| Crystal | System | Theory | Remark | Result |
|---|---|---|---|---|
| homogeneous gas reaction in which NbCl5 and In(CH3)3 swap ligands to yield Nb(CH3)Cl4 and In(CH3)2Cl | - | ωB97X-D3(BJ) | - | ΔS of reaction at 1 bar and 298 K 5.0 J/(mol K); change in zero-point energy on reaction 3.2 kJ mol⁻¹ |
| the gas-phase ligand exchange SiH2(CH3)2 + AlH3 → SiH3CH3 + AlH2(CH3) | - | ωB97X-D3(BJ) | - | ΔS of reaction at 1 bar and 298 K 21.7 J/(mol K); change in zero-point energy on reaction 0.7 kJ mol⁻¹ |
| gas-phase reaction Zr(OH)3Cl + H2O → Zr(OH)4 + HCl | - | ωB97X-D3(BJ) | - | ΔS of reaction at 1 bar and 298 K 11.0 J/(mol K); change in zero-point energy on reaction -12.4 kJ mol⁻¹ |
| the gas-phase protolysis Ta(CH3)3Cl2 + N2H4 → Ta(NH2NH)(CH3)2Cl2 + CH4 | - | ωB97X-D3(BJ) | - | ΔS of reaction at 1 bar and 298 K -35.6 J/(mol K); change in zero-point energy on reaction 3.5 kJ mol⁻¹ |
| gas-phase reaction TaBr2F3 + HF → TaBrF4 + HBr | - | ωB97X-D3(BJ) | - | ΔS of reaction at 1 bar and 298 K 5.4 J/(mol K); change in zero-point energy on reaction -4.7 kJ mol⁻¹ |
| CuI + SiCl3 → Cu + SiCl3I abstraction channel in the gas phase | - | ωB97X-D3(BJ) | - | ΔS of reaction at 1 bar and 298 K -46.9 J/(mol K); change in zero-point energy on reaction 2.5 kJ mol⁻¹ |
| homogeneous gas reaction in which TiF4 and SiCl(CH3)3 swap ligands to yield TiClF3 and SiF(CH3)3 | - | ωB97X-D3(BJ) | - | ΔS of reaction at 1 bar and 298 K 12.7 J/(mol K); change in zero-point energy on reaction -0.1 kJ mol⁻¹ |
| the gas-phase reaction Mo((CH3)3CN)2(N(CH3)2)2 + SiH3OH → Mo((CH3)3CNH)((CH3)3CN)(N(CH3)2)2(OSiH3) | second reactant: a molecular model of a lone silanol, in its smallest model; surface modeled: silica | ωB97X-D3(BJ) | - | ΔS of reaction at 1 bar and 298 K -212.0 J/(mol K); change in zero-point energy on reaction 17.2 kJ mol⁻¹ |
| gas-phase reaction Nb(NH2)2Cl3 + NH3 → Nb(NH2)3Cl2 + HCl | - | ωB97X-D3(BJ) | - | ΔS of reaction at 1 bar and 298 K 5.3 J/(mol K); change in zero-point energy on reaction -9.4 kJ mol⁻¹ |
| the gas-phase reaction HfCpCl3 + SiH3OH → Hf(OSiH3)CpCl2 + HCl | second reactant: a molecular model of a lone silanol, in its smallest model; surface modeled: silica | ωB97X-D3(BJ) | - | ΔS of reaction at 1 bar and 298 K -26.2 J/(mol K) |
| the gas-phase protolysis GeCl4 + PH3 → GeCl3PH2 + HCl | - | ωB97X-D3(BJ) | - | ΔS of reaction at 1 bar and 298 K 17.4 J/(mol K); change in zero-point energy on reaction -1.8 kJ mol⁻¹ |
| the gas-phase protolysis Ru(CH3)Cp(CO)2 + HCl → Ru(CH3)Cl(CO)2 + CpH | - | ωB97X-D3(BJ) | - | ΔS of reaction at 1 bar and 298 K 56.8 J/(mol K); change in zero-point energy on reaction 5.5 kJ mol⁻¹ |
| gas-phase reaction SiCl3(CH2CH2CH3) + Si(NH2)(OSiH3)3 → SiCl2(NH2)(CH2CH2CH3) + SiCl(OSiH3)3 | second reactant: a molecular model of an amino group on oxide; surface modeled: silicon oxynitride | ωB97X-D3(BJ) | - | ΔS of reaction at 1 bar and 298 K 6.3 J/(mol K) |
| gas-phase addition MoO2Cl2 + SiH3N(CH3)2 → MoO(N(CH3)2)(SiH3O)Cl2 | - | ωB97X-D3(BJ) | - | ΔS of reaction at 1 bar and 298 K -164.2 J/(mol K); change in zero-point energy on reaction 4.7 kJ mol⁻¹ |
| gas-phase reaction HfH3F + H2 → HfH4 + HF | - | ωB97X-D3(BJ) | - | ΔS of reaction at 1 bar and 298 K 8.7 J/(mol K); change in zero-point energy on reaction 6.2 kJ mol⁻¹ |
| gas-phase ligand exchange Ir(hfac)(CO)2 + Zn(C2H5)2 → Ir(C2H5)(CO)2 + Zn(C2H5)(hfac) | hfac: hexafluoroacetylacetonate | ωB97X-D3(BJ) | - | ΔS of reaction at 1 bar and 298 K 5.1 J/(mol K); change in zero-point energy on reaction -3.5 kJ mol⁻¹ |
| the gas-phase ligand exchange Ir(acac)(cod) + Al(CH3)3 → Ir(CH3)(cod) + Al(acac)(CH3)2 | acac: acetylacetonate, cod: 1,5-cyclooctadiene | ωB97X-D3(BJ) | - | ΔS of reaction at 1 bar and 298 K 12.5 J/(mol K); change in zero-point energy on reaction 0.5 kJ mol⁻¹ |
| protonolysis channel of the gas-phase Co(CH2CHCH2)(CO)3 + HN(CH3)2 reaction leading to Co(N(CH3)2)(CO)3 + CH3CHCH2 | - | ωB97X-D3(BJ) | a ground state's spin is unsure | ΔS of reaction at 1 bar and 298 K 51.3 J/(mol K); change in zero-point energy on reaction -14.7 kJ mol⁻¹ |
| the gas-phase reaction MoOF4 + Si(NH2)(OSiH3)3 → MoO(NHSi(OSiH3)3)F3 + HF | second reactant: a molecular model of an amino group on oxide; surface modeled: silicon oxynitride | ωB97X-D3(BJ) | the new group bends back onto the metal, which a surface may not allow | ΔS of reaction at 1 bar and 298 K -59.0 J/(mol K) |
| gas-phase protolysis TaH2Cp2Cl + HCl → TaHCp2Cl2 + H2 | - | ωB97X-D3(BJ) | - | ΔS of reaction at 1 bar and 298 K -21.9 J/(mol K); change in zero-point energy on reaction -5.7 kJ mol⁻¹ |
| the gas-phase abstraction MoCp2Cl2 + SiCl3 → MoCp2Cl + SiCl4 | - | ωB97X-D3(BJ) | - | ΔS of reaction at 1 bar and 298 K -22.6 J/(mol K); change in zero-point energy on reaction -2.1 kJ mol⁻¹ |
| gas-phase ligand exchange Ni(acac)2 + Al(CH3)3 → Ni(acac)(CH3) + Al(acac)(CH3)2 | acac: acetylacetonate | ωB97X-D3(BJ) | a ground state's spin is unsure | ΔS of reaction at 1 bar and 298 K 1.7 J/(mol K); change in zero-point energy on reaction 2.7 kJ mol⁻¹ |
| homogeneous gas reaction in which SiCl2(CH2CH3)2 and Zn(C2H5)2 swap ligands to yield SiCl(CH2CH3)3 and Zn(C2H5)Cl | - | ωB97X-D3(BJ) | - | ΔS of reaction at 1 bar and 298 K -6.2 J/(mol K); change in zero-point energy on reaction 3.2 kJ mol⁻¹ |
| the gas-phase ligand exchange Nb((CH3)3CN)(N(CH3)2)3 + BCl3 → Nb((CH3)3CN)(N(CH3)2)2Cl + BCl2N(CH3)2 | - | ωB97X-D3(BJ) | - | ΔS of reaction at 1 bar and 298 K 13.5 J/(mol K); change in zero-point energy on reaction 7.5 kJ mol⁻¹ |